Task: estimate the PBEsol ΔSCF on r2SCAN+rVV10 geometries result for a surface Pd atom (bonded to 9 Pd, and to Mo of the adsorbate; level with the adsorbate-free surface's top heavy atom; one of 2 alike) beside the adsorbed product of the step MoCl5 → MoCl4* + Cl* on clean Pd(111) surface (coverage 0.95 per nm²) (remark: its lab check passed, but had no case like this; may be in another magnetic state; the product may have lower forms).
Answer: core-level Pd 3d5/2 binding energy (from the Fermi level, calibrated to one measured line) 334.79 eV and core-level Pd 3d5/2 binding-energy shift (relative to the substrate's own line) -0.29 eV